{"formula": "HgInPSe", "sg": "R3m", "xc": "HISS", "computed bandgap energy [eV]": 0.94}
{"formula": "La3Bi2Te", "sg": "P-3m1", "case": "(11-20) surface plane, 9.2 Å film", "xc": "LDA", "computed bandgap energy [eV]": 0.00}
{"formula": "Y2Ni3", "sg": "Cmce", "case": "(110) surface, 8.8 Å film", "xc": "LDA", "computed bandgap energy [eV]": 0.00}
{"formula": "Y2Rh2Zn", "sg": "C2/c", "case": "(100) surface plane, 14.3 Å film", "xc": "HSE12s", "computed bandgap energy [eV]": 0.00}
{"formula": "Sc4Co2Au", "sg": "R-3m", "case": "(0001) surface plane, 21.3 Å film", "xc": "HSE06", "computed bandgap energy [eV]": 0.00}
{"formula": "Zr3Au2Zn4", "case": "thin (001)-oriented layer, about 14 Å thick ({10-11} on the underlying hexagonal axes)", "xc": "HSE06", "computed bandgap energy [eV]": 0.00}
{"formula": "TaNb2Ge2", "sg": "P4/mbm", "xc": "HSE06", "computed bandgap energy [eV]": 0.00}
{"formula": "ordered Ga0.8Al0.2P0.6As0.4", "sg": "F222", "xc": "SG4", "computed bandgap energy [eV]": 1.28}
{"formula": "WCr5", "sg": "P-1", "xc": "HSE06", "computed bandgap energy [eV]": 0.00}
{"formula": "AlN", "sg": "F-43m", "xc": "HSE06", "computed bandgap energy [eV]": 4.55, "expt.": "band gap = 5.34 eV (zincblende)"}
{"formula": "In2Al3GaAs4Sb2", "sg": "P1", "xc": "HSE06", "computed bandgap energy [eV]": 1.36}
{"formula": "Hf3S2Se3Te", "sg": "Cm", "xc": "OFR2", "computed bandgap energy [eV]": 0.25}
{"formula": "NiSnSb", "sg": "Pmn21", "case": "(010) surface, 10.9 Å film", "xc": "HSE06", "computed bandgap energy [eV]": 0.00}
{"formula": "Ba2TaS2Se2", "sg": "I4/mmm", "xc": "HSEsol", "computed bandgap energy [eV]": 0.00}
{"formula": "CaYPd4Al2", "sg": "P-6m2", "case": "(11-20) surface plane, 4.3 Å film", "xc": "r²SCAN", "computed bandgap energy [eV]": 0.00}
{"formula": "Rh2Co3Ni", "sg": "C2/m", "xc": "r²SCAN", "computed bandgap energy [eV]": 0.00}
{"formula": "TaPt2Al5", "sg": "Fmmm", "xc": "HSE06", "computed bandgap energy [eV]": 0.00}
{"formula": "BiSbSeTe2", "sg": "Cm", "case": "atomically thin sheet, 2 layers", "xc": "LDA", "computed bandgap energy [eV]": 0.37}
{"formula": "BaAg3In", "sg": "I4mm", "case": "(100) surface, 7.5 Å film", "xc": "HSE06", "computed bandgap energy [eV]": 0.00}
{"formula": "ordered Ba0.8Sr0.2Au", "sg": "P4/mmm", "xc": "HSE06", "computed bandgap energy [eV]": 0.00}
{"formula": "Cu5Zn2Al", "sg": "I4/mmm", "case": "(100) surface plane, 7.4 Å film", "xc": "HSE06", "computed bandgap energy [eV]": 0.00}
{"formula": "Ru6Ta3Mo3Ni4", "sg": "Fmm2", "xc": "N12", "computed bandgap energy [eV]": 0.00}
{"formula": "NiC4N2H8O4", "sg": "C2/m", "case": "atomically thin sheet, 1 layer", "xc": "r²SCAN", "computed bandgap energy [eV]": 2.63}
{"formula": "Ca2Sb2O2Se3", "sg": "C2/m", "xc": "HSE06", "computed bandgap energy [eV]": 0.66}